Calculated properties

C6H8CaN2O8S2 (P-1, #2)
functional: r2SCAN+rVV10
effective hole mass parallel to a: 7.2 m_e

CaO (P63/mmc, #194)
functional: r2SCAN
hole effective mass mh* in the (001) plane: 3.1 m_e
mh* along c: 0.41 m_e

BaMnP2S8 (P-3, #147)
functional: r2SCAN
hole effective mass mh* in the (001) plane: 1.1 m_e
mh* along c: 2.6 m_e

LiTlPb2Cl6 (R3, #146)
functional: r2SCAN+rVV10
hole effective mass mh* in the (001) plane: 0.87 m_e
mh* along c: 1.5 m_e

C10H12CdN10O12 (P-1, #2)
functional: r2SCAN+rVV10
hole effective mass at 5° from [111]: 2.0 m_e
hole mass 20° off the a-axis: 9.4 m_e
hole effective mass at 12° from [11−1]: 25 m_e

Nd3Si2S8I (C2/c, #15)
functional: r2SCAN
effective hole mass along a direction tilted 14° from the normal to the b–c plane: 0.70 m_e
m* of holes at 14° from the c-axis: 2.9 m_e
hole effective mass along the b axis: 3.1 m_e

AgZrCl5 (C2/c, #15)
functional: r2SCAN+rVV10
effective hole mass along a direction tilted 2° from the normal to the b–c plane: 3.8 m_e
hole effective mass along the b axis: 10 m_e
m* of holes at 2° from the c-axis: 16 m_e

SrNiP2O7 (P21/c, #14)
functional: r2SCAN+U
hole effective mass along a*: 27 m_e

CrSnO4 (C2/m, #12)
functional: r2SCAN+U
hole effective mass at 27° from the normal to the ab plane: 0.79 m_e
hole effective mass along the b axis: 2.1 m_e
hole effective mass at 2° from [10−1]: 2.5 m_e

LaTaN3 (Cm)
functional: r2SCAN
hole effective mass along the b axis: 1.6 m_e
hole effective mass at 10° from [10−1]: 2.9 m_e
hole effective mass at 29° from [101]: 4.0 m_e

Sr2OBrCl (C2/m, #12)
functional: r2SCAN+rVV10
hole effective mass along the b axis: 4.8 m_e
hole effective mass at 7° from the normal to the ab plane: 12 m_e

C10H10N2O3 (P21, #4)
functional: r2SCAN+rVV10
effective hole mass parallel to a: 1.1 m_e
hole effective mass along the b axis: 43 m_e

C30H39N3O7 (P1, #1)
functional: r2SCAN+rVV10
hole effective mass at 16° from [1−10]: 20 m_e

Li2Ca3Br8 (Cmce, #64)
functional: r2SCAN+rVV10
hole effective mass along the b axis: 0.86 m_e
mh* along c: 4.0 m_e
effective hole mass parallel to a: 30 m_e

Na3Tl3FeO8 (C2/m)
functional: r2SCAN
effective hole mass parallel to a: 1.1 m_e
hole effective mass along the b axis: 3.6 m_e

Li6TlIrO6 (R-3m, #166)
functional: r2SCAN
hole effective mass mh* in the (001) plane: 6.4 m_e
mh* along c: 15 m_e